1. I2Se2Sn3 (R-3m): r²SCAN, averaged at 300 K ⟨m_h*⟩ 0.16 m0
2. HSnYZn (P3m1): r²SCAN, averaged at 300 K ⟨m_h*⟩ 0.14 m0
3. MgO6Sb2 (P312): a calculation of effective masses (r²SCAN on HSE06's structure, without spin-orbit coupling) ⟨m_h*⟩ 2.87 m0, electron density-of-states effective mass 0.25 m0, minimum directional electron effective mass 0.25 m0, effective electron mass m_n* in the direction of largest mass 0.27 m0, energy separation to the next conduction band at the CBM 5.00 eV, density of states effective mass of holes m_dh 6.84 m0
4. BiInO3 (Pnma): r²SCAN, averaged at 300 K ⟨m_h*⟩ 3.38 m0
5. AlGaSb2 (I-42d): a calculation of effective masses (r²SCAN on HSE06's structure, without spin-orbit coupling) ⟨m_h*⟩ 0.33 m0, electron density-of-states effective mass 0.65 m0, minimum directional electron effective mass 0.17 m0, effective electron mass m_n* in the direction of largest mass 0.18 m0, energy separation to the next conduction band at the CBM 0.00 eV, density of states effective mass of holes m_dh 0.94 m0
6. Ge2TeSe (P21/m): r²SCAN+rVV10, averaged at 300 K ⟨m_h*⟩ 0.59 m0
7. HgReO4 (P21/c): r²SCAN+rVV10, averaged at 300 K ⟨m_h*⟩ 3.23 m0
8. scheelite-type O4PbW: r²SCAN, averaged at 300 K ⟨m_h*⟩ 1.66 m0
9. LiMnP (P4/nmm): r²SCAN+rVV10, averaged at 300 K ⟨m_h*⟩ 1.01 m0
10. BGaO4Pb (Pnma): r²SCAN, averaged at 300 K ⟨m_h*⟩ 2.14 m0
11. CdZrO3 (R-3): r²SCAN+rVV10, averaged at 300 K ⟨m_h*⟩ 2.20 m0
12. O5SbTl5 (Cmc2_1): r²SCAN, averaged at 300 K ⟨m_h*⟩ 2.39 m0
13. Br2GeITl (Cm): r²SCAN+rVV10, averaged at 300 K ⟨m_h*⟩ 0.13 m0
14. N6Sr (Fddd): r²SCAN, averaged at 300 K ⟨m_h*⟩ 5.45 m0
15. orthorhombic InS (Pnnm): r²SCAN, averaged at 300 K ⟨m_h*⟩ 0.41 m0
16. TlSbO3 (R-3): a calculation of effective masses (r²SCAN on HSE06's structure, without spin-orbit coupling) ⟨m_h*⟩ 1.05 m0, electron density-of-states effective mass 0.50 m0, minimum directional electron effective mass 0.47 m0, effective electron mass m_n* in the direction of largest mass 0.64 m0, energy separation to the next conduction band at the CBM 2.69 eV, density of states effective mass of holes m_dh 1.67 m0
17. InS3Sb (Pnma): a calculation of effective masses (r²SCAN on HSE06+D3's structure, without spin-orbit coupling) ⟨m_h*⟩ 1.19 m0, electron density-of-states effective mass 0.61 m0, minimum directional electron effective mass 0.22 m0, effective electron mass m_n* in the direction of largest mass 1.67 m0, energy separation to the next conduction band at the CBM 0.53 eV, density of states effective mass of holes m_dh 3.61 m0
18. HfO6Sb2 (P3): r²SCAN+D4, averaged at 300 K ⟨m_h*⟩ 0.64 m0
19. CdCu3I3Se (P-3m1): r²SCAN+D4, averaged at 300 K ⟨m_h*⟩ 3.61 m0
20. AsCdO6Sb (P312): r²SCAN, averaged at 300 K ⟨m_h*⟩ 4.47 m0
21. Br3CaGa (R3c): r²SCAN, averaged at 300 K ⟨m_h*⟩ 1.66 m0
22. AlPS4 (P222): r²SCAN, averaged at 300 K ⟨m_h*⟩ 1.92 m0
23. MgN2Sn (Pna2_1): r²SCAN+rVV10, averaged at 300 K ⟨m_h*⟩ 1.10 m0
24. BrNbSe (P6_3mc): r²SCAN, averaged at 300 K ⟨m_h*⟩ 1.15 m0
25. BrCu2I (Pnma): r²SCAN+D4, averaged at 300 K ⟨m_h*⟩ 2.09 m0
26. HgO6Sb2 (P-31m): r²SCAN, averaged at 300 K ⟨m_h*⟩ 1.19 m0
27. BaCaSn (Pnma): r²SCAN+rVV10, averaged at 300 K ⟨m_h*⟩ 0.82 m0
28. BGa2InO6 (Pnma): r²SCAN, averaged at 300 K ⟨m_h*⟩ 4.88 m0
29. K3S3Sb (R3m): r²SCAN, averaged at 300 K ⟨m_h*⟩ 4.90 m0
30. GaLiO2 (I4_1/amd): r²SCAN, averaged at 300 K ⟨m_h*⟩ 1.74 m0
31. CuNaPb4Te5 (I-4): r²SCAN, averaged at 300 K ⟨m_h*⟩ 0.456 m0
32. S2Se (R-3m): r²SCAN, averaged at 300 K ⟨m_h*⟩ 0.64 m0